Calculated properties

With HSE06, we obtain for a neutral La vacancy in La2AsSe (I41/amd) (32-atom cell) an average DOS within approximately ±0.4 eV of the Fermi level of 0.257 states/eV per atom. With HSE12s, we obtain for an Ag dopant on a Pd site (Ag_Pd) (next to 12 Pd) in CoPd₃ (P4/mmm, #123) (1 out of 24) an average DOS within approximately ±0.4 eV of the Fermi level of 0.282 states/eV per atom, a DOS spin polarization near E_F of -25.90 % and a highest spin magnetic moment among all atomic sites of 2.595 μ_B.